compound; case; functional; isotropic ¹¹B hyperfine coupling constant [MHz]; ¹¹B anisotropic hyperfine constant b (A∥ = a + 2b) [MHz]; CQ(¹¹B) [MHz]; Voronoi spin population of the atom [electrons]
c-boron nitride; substitutional Mn impurity at the B site (Mn_B), charge +2, spin 1, about Td symmetry, nucleus: B with 4 N at 1.56 to 1.57 Å, 3.63 Å from the atom with the most spin, mean of 6 alike; PBEsol on HSE06 geometries; 0.20; 0.58; -0.23; 0.000